Simulation summary

Calculations on tetragonal Sc$_{5}$Mg$_{4}$Ti (P4/mmm, no. 123) with r2SCAN yield a calculated band gap of 0.00 eV.
With HSE06, we obtain for orthorhombic NaFeF$_{3}$ (Cmcm, no. 63) a calculated band gap of 3.77 eV.
Measurements on Cu2MgSiS4 (orthorhombic, Pmn21) find a band gap of 3.2 eV. With HSE06, we obtain for tetragonal Cu$_{2}$MgSiS$_{4}$ (I$\bar{4}$2m, no. 121) a calculated band gap of 2.98 eV.
Calculations on tetragonal Ba$_{2}$MgAl$_{3}$Ge$_{4}$ (P$\bar{4}$m2, no. 115) with r2SCAN yield a calculated band gap of 0.00 eV.
With HSE06, we obtain for monoclinic NdPm$_{2}$SmN$_{4}$ (P2/m, no. 10) (remark: 4f levels left out) a calculated band gap of 0.61 eV.
With HSE06, we obtain for monoclinic C$_{10}$H$_{6}$ClNO (P2$_{1}$/c, no. 14) a calculated band gap of 3.30 eV.
Calculations on NaTi2N3 (Cmcm) with HSE06 yield a calculated band gap of 0.82 eV.
With HSE06, we obtain for Ti13O22 (P-1) a calculated band gap of 1.43 eV.
Calculations on orthorhombic FrAgMgS$_{2}$ (Cmme, no. 67) with HSE06 yield a calculated band gap of 3.25 eV.
With r2SCAN+rVV10, we obtain for monoclinic YAlSe$_{3}$ (Pm, no. 6) a calculated band gap of 2.00 eV.
Calculations on KPdSb2 (R3m) with r2SCAN+rVV10 yield a calculated band gap of 0.00 eV.
With HSE06, we obtain for cubic Co$_{2}$Zn$_{3}$Si (Fd$\bar{3}$m, no. 227) a calculated band gap of 0.00 eV.
With r2SCAN+U, we obtain for triclinic RaCr$_{2}$(P$_{2}$O$_{7}$)$_{2}$ (P$\bar{1}$, no. 2) a calculated band gap of 3.59 eV.
With r2SCAN+rVV10, we obtain for monoclinic Th$_{4}$AsSe$_{2}$S (P2/m, no. 10) a calculated band gap of 0.00 eV.
Calculations on tetragonal RbAuF$_{4}$ (I4/mcm, no. 140) with HSE06 yield a calculated band gap of 4.72 eV.
Calculations on SrPdSb3 (Pbcm) with r2SCAN+rVV10 yield a calculated band gap of 0.00 eV.
With r2SCAN, we obtain for rhombohedral Sc$_{2}$RhZn$_{16}$ (R3m, no. 160) a calculated band gap of 0.00 eV.
Calculations on orthorhombic YAuSnS$_{3}$ (Pnma, no. 62) with HSE06 yield a calculated band gap of 0.87 eV.
With r2SCAN+rVV10, we obtain for AgRuCl4 (P-1) a calculated band gap of 0.36 eV.
With HSE06, we obtain for La3Hf2O4N3 (Imm2) a calculated band gap of 2.88 eV.
Calculations on tetragonal CsRbGeI$_{4}$ (I4mm, no. 107) with HSE06 yield a calculated band gap of 1.31 eV.
Calculations on monoclinic AgRhF$_{4}$ (C2/c, no. 15) with HSE06 yield a calculated band gap of 3.24 eV.
With HSE06, we obtain for orthorhombic C$_{13}$H$_{11}$ClCuN$_{3}$ (Cmc2$_{1}$, no. 36) a calculated band gap of 2.47 eV.
Calculations on PbCe₄S₈ (C2/m) with HSE06 yield a calculated band gap of 1.11 eV.
With HSE06, we obtain for monoclinic C$_{16}$H$_{14}$N$_{2}$OS (P2$_{1}$, no. 4) a calculated band gap of 2.65 eV.
Calculations on monoclinic Sr$_{6}$Sb$_{2}$AsP (P2$_{1}$/c, no. 14) with r2SCAN+rVV10 yield a calculated band gap of 1.36 eV.
With HSE06, we obtain for YbFeGe (C2/m) a calculated band gap of 0.00 eV.
Calculations on triclinic Cs$_{3}$LiTi$_{7}$O$_{16}$ (P1, no. 1) with HSE06 yield a calculated band gap of 4.56 eV.
With HSE06, we obtain for LiPbP (R-3m) a calculated band gap of 0.41 eV.
With HSE06, we obtain for CsKMo3O10 (P-1) a calculated band gap of 4.78 eV.
Calculations on orthorhombic VCo$_{5}$Pt$_{6}$ (Immm, no. 71) with HSE06 yield a calculated band gap of 0.00 eV.
With HSE06, we obtain for monoclinic Na$_{2}$CdNiF$_{6}$ (P2$_{1}$/c, no. 14) a calculated band gap of 5.29 eV.